Computed values

PBE run on PbCd₄Se₅ in Imm2, orthorhombic, -0.75% biaxial strain in the (010) plane finished: harmonic average of the effective mass of holes over crystal directions = 2.316 m_0, energy difference ΔE with respect to the unstrained lattice = 0.663 meV atom⁻¹, average in-plane stress (tensile positive) = -0.356 GPa
LDA run on 1T-SnSSe finished: harmonic average of the effective mass of holes over crystal directions = 0.611 m_0
mBJ run on MgLaAlO₄ in I4mm, tetragonal (remark: doubtful) finished: harmonic average of the effective mass of holes over crystal directions = 2.268 m_0
PBE run on Li2P2Te3S3 in Cm (remark: doubtful) finished: harmonic average of the effective mass of holes over crystal directions = 0.709 m_0
r²SCAN+rVV10 run on SiPS₃ in Pc, monoclinic finished: harmonic average of the effective mass of holes over crystal directions = 1.657 m_0
PBEsol run on GaAl₆N₇ in R3m, rhombohedral, +1% biaxial strain in the (0001) plane finished: harmonic average of the effective mass of holes over crystal directions = 0.737 m_0, energy difference ΔE with respect to the unstrained lattice = 3.055 meV atom⁻¹, average in-plane stress (tensile positive) = 4.681 GPa
r2SCAN run on Sc₂GaAlO₆ in R3, rhombohedral finished: harmonic average of the effective mass of holes over crystal directions = 1.613 m_0
mBJ run on ordered Cd₀.₄Zn₀.₆S in R3m, rhombohedral, -2% biaxial strain in the (11-20) plane finished: harmonic average of the effective mass of holes over crystal directions = 0.729 m_0